Calculated properties

We ran HSE06 on r²SCAN geometries on an O atom (bonded to 2 Ga and 2 Zn; 3.86 Å from the defect) at an O vacancy holding two H (charge 0; as two H on metals; the missing O was bonded to 3 In and 1 Zn; nearest metals Zn at 2.3 Å, In at 2.3 Å, In at 2.4 Å, In at 2.5 Å and In at 3.0 Å) in amorphous In-Ga-Zn-O (In:Ga:Zn = 1:3:6) (remark: such values missed their lab check; a learned potential made the glass) and found that its quadrupole coupling C_Q of ¹⁷O is -1.81 MHz.
We ran r²SCAN ΔSCF on r²SCAN+rVV10 geometries on a C atom (bonded to H and 2 O, and to N of the surface) of intact adsorbed HCOOH on clean β-Si₃N₄(0001) surface (at a coverage of 0.67/nm²) (remark: not checked against measurements; the surface is metastable, as it has a lower form; at best metastable, as a reacted form is lower) and found that its core-level C 1s binding-energy shift (relative to C bonded to H and 2 O in gaseous HCOOH) is -1.13 eV, its initial-state part of the C 1s shift (relative to C bonded to H and 2 O in gaseous HCOOH) is 1.16 eV and its final-state (screening) part of the C 1s shift (relative to C bonded to H and 2 O in gaseous HCOOH) is -2.29 eV.
We ran RPBE on Be segregated at the Σ3 (111)[11̄0] symmetric tilt grain boundary in fcc Cu (0.66 nm² per solute atom) (remark: the same calculation in r2SCAN missed its lab check) and found that its segregation energy from a substitutional site in bulk Cu (negative if bound) (most stable site) is -0.01 eV.
When the (Hf_Ge–Hf_Ge) defect complex in α-quartz GeO₂ (charge +1, spin 1/2, about C1 symmetry, nucleus: O with 2 Hf at 2.09 to 2.13 Å, with the most spin) is calculated with DD-PBE0 on HSE06 geometries (remark: a lower, rearranged state exists), the isotropic ¹⁷O hyperfine coupling a is -50.3 MHz, the axial ¹⁷O hyperfine coupling b (A∥ = a + 2b) is -130 MHz, the quadrupole coupling eQVzz/h of ¹⁷O is -15.3 MHz and the net spin on the atom (in its Voronoi cell) is 0.901 electrons.
We ran DFT-HSE06 on Zn_C in cubic diamond (C) (charge +1, spin 3/2, about Td symmetry, nucleus: C with 4 C at 1.53 to 1.54 Å, 3.72 Å from the atom with the most spin, mean of 12 alike) and found that its principal ¹³C hyperfine value (smallest in size) is 0.87 MHz, its principal ¹³C hyperfine value (middle in size) is 0.99 MHz, its principal ¹³C hyperfine value (largest in size) is 2.62 MHz and its core-polarization part of the isotropic ¹³C hyperfine coupling is -0.43 MHz.
We ran DFT (LDA) on NaCl-type MgO with 8 Be substituted for Mg per 16 formula units (minimum-energy configuration among those examined, no residual stress, sp. gr. I41/a) (remark: not checked against measurements; the rock-salt cell is probably only metastable; the rock-salt cell is far from its ideal form) and found that its theoretical band gap is 4.93 eV.
We ran RPBE on r²SCAN geometries on Znᵢ diffusion in Ta (Im3̄m) (remark: not checked against measurements; activation energies built on it missed their lab check) and found that its migration barrier (in all three dimensions) is 0.22 eV.
When the first transition state for In–As bond cleavage in In(OH)₂(H₂O)-AsH₂ (InAs cluster model) by H₂SO₄ in water (3 further explicit waters, etchant at 1 mol/L, its parts already together, a path on which the metal first binds the new group; at this point: In-O forms) is calculated with B3LYP-D4/C-PCM (remark: the vibrations don't confirm a saddle), the magnitude of the imaginary frequency is 13 cm-1 and the In-O distance (forming bond) is 2.588 Å.
We ran G0W0@ωB97X-D3(BJ)//ωB97X-D3(BJ) on gaseous ReO2(OMe) (name: methoxodioxorhenium) (remark: not checked against measurements) and found that its binding energy of occupied level 7 (counted from the highest, with levels of like energy grouped) is 14.8 eV, its binding energy of occupied level 8 (counted from the highest, with levels of like energy grouped) is 15.1 eV, its binding energy of occupied level 9 (counted from the highest, with levels of like energy grouped) is 17.0 eV, its binding energy of occupied level 10 (counted from the highest, with levels of like energy grouped) is 17.1 eV, its binding energy of occupied level 11 (counted from the highest, with levels of like energy grouped) is 17.9 eV and its binding energy of occupied level 12 (counted from the highest, with levels of like energy grouped) is 23.7 eV.
We ran DFT-r2SCAN on N_As at the Ga core of the 30° Shockley partial dislocation in GaAs (F4̄3m) (Burgers vector 1/6⟨112⟩, line along ⟨110⟩, glide plane (111), core structure: glide set, with its core atoms paired along the line, one defect per 16.0 Å of line) (remark: not checked against measurements) and found that its transition level above the bulk valence band (+2/0, at the core) is 0.22 eV.
When the (Li_Zn–Fᵢ) defect complex in InGaZnO₄ (P2/m) (Ga and Zn ordered in rows, charge +1, spin 3/2, about C1 symmetry, nucleus: O with 1 Ga at 1.89 Å and 2 Zn at 2.00 to 2.02 Å, 5.77 Å from the atom with the most spin) is calculated with DFT-HSE06, the principal ¹⁷O hyperfine value (smallest in size) is 6.14 MHz, the principal ¹⁷O hyperfine value (middle in size) is 6.21 MHz, the principal ¹⁷O hyperfine value (largest in size) is -72.3 MHz and the core-polarization part of the isotropic ¹⁷O hyperfine coupling is 22.6 MHz.
We ran optB88-vdW//rev-vdW-DF2 on atomic Mo adsorbed on Mo(321) precovered with 16.2 O per nm² (1.11 nm² cell) (remark: the same calculation in rev-vdW-DF2 missed its lab check on clean surfaces) and found that its formation energy (against Mo(s)) is 1.06 eV and its change in adsorption energy from the clean surface (positive if weaker) is 0.56 eV.
When the aqueous cleavage of the Si-Ge bond of Si(GeH3)(OH)F-GeH3 (a cluster model of SiGe) by water (3 further explicit waters, in pure water, associative path) is calculated with r²SCAN-D4/SMD//B3LYP-D4 (remark: this method missed its lab check; ωB97M-V's barriers for Ge and SiGe are far above those from measured etch rates), the Gibbs energy barrier at 25 °C (largest rise from the reactants or any minimum reached first) is 59.6 kJ/mol and the log10 of the Eyring rate per bond in s⁻¹ (25 °C, in pure water) is 2.4.
When an O atom (bonded to 2 Ga and 1 Zn; 3.10 Å from the defect) at interstitial H (charge -1; as a hydroxyl; nearest metals Zn at 2.4 Å, Zn at 2.6 Å, Ga at 2.7 Å, In at 2.7 Å and In at 3.0 Å) in amorphous In-Ga-Zn-O (In:Ga:Zn = 3:2:1) is calculated with LAK on r²SCAN geometries (remark: such values missed their lab check; a learned potential made the glass; metals trap two of the electrons, and in HSE06 such forms are almost never as stable as charge +1; includes a lasting rearrangement of the glass), the quadrupole coupling C_Q of ¹⁷O is 5.20 MHz.
We ran r²SCAN with HSE06 band edges on interstitial Pd in InAl3As4 (P-43m) (an ordered alloy) (remark: a lower state may be missing) and found that its zero phonon line (electron capture at charge +1) is 1.96 eV, its relaxation energy (electron capture at charge +1) is 0.25 eV and its emission width at 300 K (electron capture at charge +1) is 0.28 eV.
We ran r²SCAN with HSE06 band edges on Kᵢ in cubic AlP (remark: a lower state may be missing) and found that its highest stable charge is 1 e and its lowest stable charge is 0.00 e.
When Ir_Ti in rhombohedral BaTiO₃ (R3m) is calculated with DFT-HSE06 (remark: spin-orbit coupling matters here, and is left out; less sure for a partly filled d or f shell; the host's gap is unsure), the transition level above valence band (+3/+2) is 0.56 eV, the transition level below conduction band (+3/+2) is 3.60 eV, the transition level above valence band (+2/+1) is 1.59 eV and the transition level below conduction band (+2/+1) is 2.57 eV.
We ran ωB97M-V//ωB97X-D3(BJ) on the gas-phase ion-pair formation e⁻ + V(NtBu)Br3 → V(NtBu)Br2⁺ + Br⁻ + e⁻ (remark: not checked against measurements) and found that its thermochemical threshold energy at 0 K is 7.91 eV.
We ran PBEsol ΔSCF on r²SCAN+rVV10 geometries on an Al atom (in AlCl2; bonded to 2 Cl, and to Cl of the surface) of reacted AlMeCl2 (split into AlCl3 (with Cl from the slab, with no bond to the surface) and CH3 (on Si)) on Cl-covered Si(100)-p(2×1) with all dimers doubly occupied (one Cl per dimer Si) (at a coverage of 0.85/nm²) (remark: its lab check passed, but had no case like this; its calibration, in a metal, may not carry over; other products may be lower) and found that its core-level Al 2p3/2 binding energy (from the vacuum level of the adsorbate-free surface, calibrated to one measured line) is 80.79 eV.
We ran DFT-r2SCAN on H_i in a-Ga-Zn-O (Ga:Zn = 1:5) (EF at CBM, ½H₂ as reference state, 150-atom structure no. 2) (remark: a learned potential made the glass; the activation energy is too high, to judge by measurements) and found that its lowest formation energy plus long-range migration barrier (charge +1) is 0.18 eV.
We ran r²SCAN-D4//ωB97X-D3(BJ) on the gas-phase ion-pair formation e⁻ + GaH2(NMe2) → GaH2⁻ + NMe2⁺ (rearranged) + e⁻ (remark: not checked against measurements) and found that its thermochemical threshold energy at 0 K is 8.11 eV.
We ran DFT-r2SCAN on polar orthorhombic (Pca21) Hf0.5Zr0.5O2 with Ca on 3.12% of the cation sites and W on 3.12% of the cation sites (stress-free, one quasi-random Hf15Zr15CaWO64 cell, uniform polarization reversal through the tetragonal structure) (remark: not checked against measurements) and found that its switching barrier is 47.5 meV per formula unit, its energy of the reversed state relative to the start, with the dopants left in place is -2.3 meV per formula unit and its spontaneous polarization (half the charge switched along c) is 50.6 μC/cm².
We ran rev-vdW-DF2 on H* on Ti(0001) (hydrogen coverage of 1.9 nm⁻², most stable position) (remark: magnetic, but relaxed without spin) and found that its height of H above the clean surface's top atoms is 1.10 Å, its distance from H to the nearest Ti is 1.96 Å and its Bader charge of H is -0.67 e.
We ran r²SCAN+rVV10 on the etch reaction Fe(s) + CH3COOH(g) → Fe(CH3COO)(g) + 0.5 H2(g) of Fe(s) (Im-3m) and found that its overall reaction energy per atom removed is 3.33 eV.
When the fcc Ir Σ7(321)[1̄11] symmetric tilt GB with Ag solute (sitting substitutionally on Ir positions, solute excess counted as 3.62 solute atoms per nm²) is calculated with LAK + Landauer transport (remark: the same calculation in r2SCAN missed its lab check on pure metals' clean boundaries; the solute changed the boundary's structure; the functionals differ widely on the added resistance; may not be converged), the specific resistance added to the clean boundary's is -0.119 fΩ m², the specific resistance is 0.698 fΩ m², the mean electron reflection probability is 57.9 % and the Landauer conductance per area is 0.8302 ×10¹⁵ S/m².
When the reaction O-H* + WCl5 → O-WCl4* + HCl (first ligand exchange) on hydroxylated monoclinic HfO₂(1̄11) with 2.3×10¹⁴ cm⁻² terminal and 2.3×10¹⁴ cm⁻² bridging OH groups (1.31 nm² slab cell) is calculated with r²SCAN+rVV10, the length of the new W-O bond in the product is 2.22 Å.
We ran r²SCAN+rVV10 on one H2 molecule in HfAl₂O₅ with an amorphous structure (lowest-energy solute site in one amorphous cell, centred 2.39 Å from the nearest atom of the solute-free host, minimum solute–host separation r(H–O) = 2.16 Å) (remark: not checked against measurements; a learned potential made the glass; for the intact gas, which may also react with the glass) and found that its solution energy (from the free gas, negative if bound) is 0.13 eV and its zero-point correction to the solution energy is 0.14 eV.
When a near-interface H_i at the GaN(0001)/HfO₂ interface (3.9 Å from interface 1 into the amorphous HfO₂ layer, Ga-polar GaN(0001) in contact with a-HfO₂, +1 charge state bonded to 1 O, -1 charge state bonded to 3 Hf) is calculated with HISS (remark: one site in one model; one charge is only metastable; the glass itself may hold the carrier; includes a wider rearrangement of the stack; its depth differs with its charge; the same calculation in HSE06 missed its lab check), the transition level above valence band of GaN (+1/-1) is 4.24 eV.
We ran binary-encounter-Bethe (BEB) theory on G0W0 levels//ωB97X-D3(BJ) on gaseous MoOBr (name: bromooxomolybdenum) (remark: not checked against measurements) and found that its electron-impact ionization rate coefficient (Maxwellian electrons, kT = 2 eV) is 4.3e-16 m³/s, its electron-impact ionization rate coefficient (Maxwellian electrons, kT = 3 eV) is 3.2e-15 m³/s, its electron-impact ionization rate coefficient (Maxwellian electrons, kT = 5 eV) is 1.8e-14 m³/s and its electron-impact ionization rate coefficient (Maxwellian electrons, kT = 10 eV) is 8.6e-14 m³/s.
When an O atom (bonded to 2 Ga and 1 Zn; 3.39 Å from the defect) at an O vacancy holding one H (charge -1; as H on metal; the missing O was bonded to 3 Ga; nearest metals Ga at 1.2 Å, Ga at 1.8 Å, Ga at 2.8 Å, Ga at 2.9 Å and Zn at 3.5 Å) in amorphous Ga-Zn oxide (Ga:Zn = 2:1) is calculated with DFT-r2SCAN (remark: not checked against measurements; a learned potential made the glass; metals trap two of the electrons; without the cell's charged background, about 0.2 eV higher per unit of positive charge; with the core hole its sign may differ), the initial-state O 1s binding-energy shift (relative to its element's mean in the defect-free film) is 0.12 eV and the initial-state O 1s binding-energy shift (relative to the same atom without the defect) is 0.08 eV.
We ran HSE06 on r²SCAN geometries on Mn-doped Si₃Ge (P-4m2, 6.25% of Ge sites substituted, 7.5×10²⁰ cm⁻³) (ordered alloy, neutral dopants in a periodic supercell, undoped r2SCAN lattice parameters, without SOC) (remark: not checked against measurements; its carriers are neither clearly free nor bound; the valence band edge is ill-defined) and found that its theoretical mean energy of the second-lowest majority-spin impurity band in the gap (above the valence band edge) is 0.74 eV, its theoretical bottom of the second-lowest majority-spin impurity band in the gap (above the valence band edge) is 0.49 eV, its theoretical top of the second-lowest majority-spin impurity band in the gap (above the valence band edge) is 0.88 eV, its filling of the second-lowest majority-spin impurity band in the gap is 0.0 %, its share on Mn of the second-lowest majority-spin impurity band in the gap is 21 % and its share on Mn's neighbors of the second-lowest majority-spin impurity band in the gap is 27 %.
When a surface Mg atom (bonded to 4 O, and to 2 F of the adsorbate; level with the adsorbate-free surface's top heavy atom) beside the adsorbed product of the step WF6 → WF5* + F* on clean MgO(100) (at a coverage of 0.71/nm²) is calculated with r²SCAN+rVV10 (remark: the product may have lower forms), the shortest bond length Mg-O is 2.00 Å, the longest bond length Mg-O is 2.16 Å, the shortest bond length Mg-F (to the adsorbate) is 1.91 Å and the longest bond length Mg-F (to the adsorbate) is 2.32 Å.